Computed values

Compound; Symmetry; Theory; Remark; Calculated optical absorption onset relative to Eg [eV]; Direct absorption onset at α = 10 μm⁻¹ [eV]; Absorption coefficient at 589 nm from direct transitions [per μm]; Photovoltaic efficiency limit of a 0.5 μm film from direct optical transitions [%]
NaLi₂PdCl₆; P1; r2SCAN shifted to the HSE06 gap; -; 0.10; 3.09; 1.3; 9.5
C₁₄H₆Br₂O₂; P1̄; r2SCAN+rVV10 shifted to the HSE06 gap; -; 0.08; 2.45; 0.00; 17.3
BaMo(AsO₄)₂; P3̄; r2SCAN+U shifted to the HSE06 gap; -; 0.10; 4.07; 0.00; 4.6
Ba₂PuNbO₆; C2/m; r2SCAN shifted to the HSE06 gap; -; 0.10; 1.93; 17; 25.5
PmRhH6; R-3m; r2SCAN shifted to the HSE06 gap; 4f levels left out; 1.04; 3.21; 0.00; 1.9
YH2Br; P-3m1; r2SCAN+rVV10 shifted to the HSE06 gap; -; 0.32; 2.74; 0.00; 7.7
Zn₂Co₃O₈; P6₃mc; r2SCAN+U shifted to the HSE06 gap; -; 0.04; 2.37; 0.00; 15.1
LiP₂; P2₁/c; r2SCAN shifted to the HSE06 gap; -; 0.52; 2.96; 0.00; 11.2
ZnMoF₆; P3̄1c; r2SCAN+U shifted to the HSE06 gap; -; 2.24; 5.45; 0.00; 0.5
RbK₂Ag₃Bi₂; R3̄m; r2SCAN shifted to the HSE06 gap + spin-orbit coupling; -; 0.08; 1.88; 29; 30.1
Sr2NH; R-3m; r2SCAN shifted to the HSE06 gap; -; 0.09; 3.16; 0.00; 6.8
RbAgYBr₆; C2; r2SCAN+rVV10 shifted to the HSE06 gap; -; 0.05; 1.29; 20; 23.4
TlCoUSe₃; Cmcm; r2SCAN+rVV10 shifted to the HSE06 gap; -; 0.07; 1.93; 10; 26.5
CaNb(BO₃)₂; R3̄; r2SCAN shifted to the HSE06 gap; -; 0.11; 2.22; 0.00; 9.3
Tl₂TcBrCl₆; P1; r2SCAN+rVV10 shifted to the HSE06 gap; -; 0.71; 1.87; 17; 14.0
Au2SiTe3; Cc; r2SCAN+rVV10 shifted to the HSE06 gap; -; 0.01; 1.78; 23; 32.1
SrCaSn; P6̄2m; r2SCAN shifted to the HSE06 gap; -; 0.00; 1.44; 63; 5.3
Ca₃Y₃AgTe₈; R3̄m; r2SCAN+rVV10 shifted to the HSE06 gap; -; 0.95; 2.56; 1.8; 6.7
nickel metavanadate; P3̄1m; r2SCAN+U shifted to the HSE06 gap; -; 0.04; 2.72; 0.00; 9.8
BaSn3S4; Cmcm; r2SCAN+rVV10 shifted to the HSE06 gap; -; 0.59; 1.99; 11; 10.9
SrTeSe₂; Pm; r2SCAN+rVV10 shifted to the HSE06 gap; -; 0.22; 1.54; 28; 24.8
RbZnNpTe₃; Cmcm; r2SCAN+rVV10 shifted to the HSE06 gap; -; 0.17; 2.53; 8.0; 26.5
AcTeF; P63/mmc; r2SCAN shifted to the HSE06 gap + spin-orbit coupling; -; 0.23; 3.24; 1.5; 20.1
NdZnPO; R-3m; r2SCAN shifted to the HSE06 gap; 4f levels left out; 0.69; 3.25; 0.00; 7.9